Simulation summary

DFT-r2SCAN predicts that In3AuCu2Pd3Hf3 [#44] has a mean nearest-neighbour (NN) distance of gold for a coordination number of 8 of 2.866 angstrom.

DFT-r2SCAN predicts that BiIrTi [#216] (remark: without LO-TO splitting) has a highest phonon wavenumber at q = 0 (without LO–TO splitting) of 204 cm⁻¹.

PBEsol+SOC predicts that BiAl2Se [#166] (remark: doubtful) has a mean Fermi velocity ⟨vF⟩ of 8.679 10⁵ m/s.

DFT-PBEsol gives Li2BaTiO4 [I-42m] (+0.75% uniaxial strain along [001]) a volume per atom of 13.1 Å³/atom.

DFT-PBEsol predicts that CaAgRhH6 [F-43m] (+0.75% uniaxial strain along [001]) (remark: without LO-TO splitting) has a highest phonon wavenumber at q = 0 (without LO–TO splitting) of 1903 cm⁻¹.

PBEsol+SOC gives Fe3NiCo2 [#12] (remark: doubtful: the cell and its end members may not have kept one structure) a NiFe–CoFe mixing energy (P4/mmm endmembers as reference) of 51.81 meV/atom.

LAK gives HgGeSb2 [#166] a formation energy of 0.34 eV atom⁻¹.

DFT-r2SCAN predicts that VLiMgO4 [#63] has a formation energy of -2.74 eV atom⁻¹.

r2SCAN+rVV10 gives CdI2-type hafnium(IV) selenide (+3.6% shear strain between [1-100] and [11-20]) an energy relative to the unstrained structure of 5.227 meV/atom and a σ_shear of 1.843 GPa.

rVV10 gives bismuth selenide iodide [#12] an incompressibility of 23 GPa.

DFT-PBEsol predicts that B4N2PAs [#160] (+2.4% uniaxial strain along [11-20]) (remark: without LO-TO splitting) has a highest phonon wavenumber at q = 0 (without LO–TO splitting) of 1070 cm⁻¹.

DFT-PBEsol predicts that CuNi [#166] has a mean density of states in a window of roughly ±0.2 eV centred on EF of 1.107 states/eV per atom, a mean Fermi velocity ⟨vF⟩ of 2.699 10⁵ m/s, a spin polarization near the Fermi level of -59.10 % and a maximum local spin moment of 0.415 Bohr magnetons.